Calculated properties

NbTiZrN₃ (space group Imm2) | DFT (PBE) | density of states within about 0.2 eV of the Fermi level 0.406 states/eV per atom
WRuO₅ (space group Amm2) | DFT (r2SCAN) | density of states within about 0.2 eV of the Fermi level 0.244 states/eV per atom
VCrS₄ (space group P6̄m2) | PBE+D3(BJ) | density of states within about 0.2 eV of the Fermi level 0.359 states/eV per atom | spin polarisation near the Fermi level -21.62 % | largest spin moment on one atom 0.558 μB
W₂Ta₂ZrC₅ (space group Imm2) | DFT (r2SCAN) | density of states within about 0.2 eV of the Fermi level 0.391 states/eV per atom